First-principles data

When the (010) surface plane of Rb2Se5 in C2/m, monoclinic (film 8.5 angstroms in thickness) is calculated with GGA-PBEsol, the calculated E_gap is 0.96 eV.
When the (110) surface plane of MgRuRhSi in F-43m, cubic (film 12.6 angstroms in thickness) is calculated with HSE, the calculated E_gap is 0.00 eV.
We ran DD-r2SCANH on KIBr in C2/m, monoclinic and found that its calculated E_gap is 4.50 eV.
We ran LDA (VWN) on Sc3Si in Pnma and found that its calculated E_gap is 0.00 eV.
When the (001) surface plane of ReAl12 in Im-3, cubic (film 7.5 angstroms in thickness) is calculated with GGA-PBEsol, the calculated E_gap is 0.00 eV.
When CaIn2Ga2 in I4/mmm, tetragonal is calculated with HSE, the calculated E_gap is 0.00 eV.
When BaMgCdPAs in Cmc2_1, orthorhombic is calculated with GGA-PBEsol, the calculated E_gap is 0.30 eV.
When CdAlSbS in R3m is calculated with HSE, the calculated E_gap is 1.02 eV.
When CuAg3Cd2Ge2S4Se4 in C2, monoclinic is calculated with r²SCAN, the calculated E_gap is 0.42 eV.
We ran HSE on the (100) surface plane of perovskite NaFeF3 (film 8.5 angstroms in thickness) and found that its calculated E_gap is 3.23 eV.
When the (110) surface plane of Zr2NbPd in P4/mmm, tetragonal (film 4.7 angstroms in thickness) is calculated with GGA-PBEsol, the calculated E_gap is 0.00 eV.
We ran HSEsol on the (101) surface of Zr4AuGe in P4/mcc (8.4 Å film) and found that its calculated E_gap is 0.00 eV.
We ran HSE on In3Al2Sb5 in Imm2 and found that its calculated E_gap is 1.01 eV.
We ran GGA-PBEsol on the (11-20) surface of KAcSeTe in R3m (4.6 Å film) and found that its calculated E_gap is 2.44 eV.
When the (100) surface plane of Ta3As in I-4, tetragonal (film 12.9 angstroms in thickness) is calculated with HSE, the calculated E_gap is 0.00 eV.
We ran mBEEF on the (10-11) surface plane of RhPt2Sn4 in R-3m, rhombohedral (film 10.9 angstroms in thickness) and found that its calculated E_gap is 0.00 eV.
When the (110) surface plane of Au in C2/m, monoclinic (film 9.9 angstroms in thickness) is calculated with HISS+SOC, the calculated E_gap is 0.00 eV. When bulk Au (phase not stated) is measured, the band gap is 0 eV (a metal, no gap).
We ran HISS on the (100) surface plane of CsAlCl4 in Pnma, orthorhombic (film 5.8 angstroms in thickness) and found that its calculated E_gap is 7.54 eV.
When the (110) surface of Pd5Sn in Cmme (4.5 Å film) is calculated with HSE, the calculated E_gap is 0.00 eV.
We ran HISS on the (010) surface plane of Sc3Cu in Immm, orthorhombic (film 9.5 angstroms in thickness) and found that its calculated E_gap is 0.00 eV.
When Mn4Pt2CuAg in C222 is calculated with r2SCAN+rVV10 (remark: not the ground state), the calculated E_gap is 0.00 eV.
When the (001) surface plane of LiYS2 in I4_1/amd, tetragonal (film 11.0 angstroms in thickness) is calculated with HISS, the calculated E_gap is 3.19 eV.
When the (11-20) surface plane of BaVRuO6 in P312, trigonal (film 7.7 angstroms in thickness) is calculated with r²SCAN (remark: not the ground state), the calculated E_gap is 0.56 eV.
We ran GGA-PBEsol on the (110) surface plane of Sb2OS2 in Cmc2_1, orthorhombic (film 11.1 angstroms in thickness) and found that its calculated E_gap is 1.54 eV.
When CaGaAsO in P63mc is calculated with HISS, the calculated E_gap is 2.75 eV.
When a (010) film of La2AgSi (about 9 Å thick (on the ordered crystal's own axes), with Li for the outermost Ag) is calculated with GGA-PBEsol, the calculated E_gap is 0.00 eV.
We ran r2SCAN+rVV10 on the (100) surface plane of BaRuP in P4/nmm, tetragonal (film 6.0 angstroms in thickness) and found that its calculated E_gap is 0.00 eV.
When the (100) surface of MgSc2Pt2 in P4/mbm (14.9 Å film) is calculated with HSE, the calculated E_gap is 0.00 eV.
When HfMn6Sn6 in P6/mmm, hexagonal is calculated with v2-sregTM, the calculated E_gap is 0.00 eV.
When CoPS3 in C2/m, monoclinic is calculated with LDA (remark: doubtful: the cells may differ in a second way, such as a distortion that only some of them made, so their differences needn't come from the stated change), the calculated E_gap is 0.00 eV.
When Ni5Cu in P-6m2 is calculated with PBEsol+DMFT, the calculated E_gap is 0.00 eV.
When the (100) surface plane of WMoCr in P4/nmm, tetragonal (film 6.1 angstroms in thickness) is calculated with HSE, the calculated E_gap is 0.00 eV.